* cubic In₂O₃, Asᵢ, q = +3, defect density 1×10²⁰ cm⁻³, without phonon-carrier scattering: r²SCAN + T-matrix and Boltzmann transport (remark: this method missed its lab check on dopants that give free carriers; the defect's scattering is probably a little low; rough, as an atom is too loosely held to be harmonic) ⟨τ_ph-def⁻¹⟩ at 0.5 THz (IFC perturbation only) 12 ns⁻¹, ⟨τ_ph-def⁻¹⟩ at 1 THz (IFC perturbation only) 410 ns⁻¹, ⟨τ_ph-def⁻¹⟩ at 1.5 THz (IFC perturbation only) 93 ns⁻¹, ⟨τ_ph-def⁻¹⟩ at 2 THz (IFC perturbation only) 130 ns⁻¹, ⟨τ_ph-def⁻¹⟩ at 3 THz (IFC perturbation only) 150 ns⁻¹, ⟨τ_ph-def⁻¹⟩ at 4 THz (IFC perturbation only) 140 ns⁻¹
* clean (0001) facet of Ru, tetrakis(dimethylamido)hafnium adsorbed on a full inhibitor layer of trimethoxy(propyl)silane (bound by Si(nPr)(OMe)3 → SiC6H15O3* + ½ H2; 1.9 per nm²), less one molecule per cell,, in-plane cell area 1.57 nm²: rev-vdW-DF2//r²SCAN+rVV10 (remark: not checked against measurements) molecular adsorption energy (negative if bound) -1.42 eV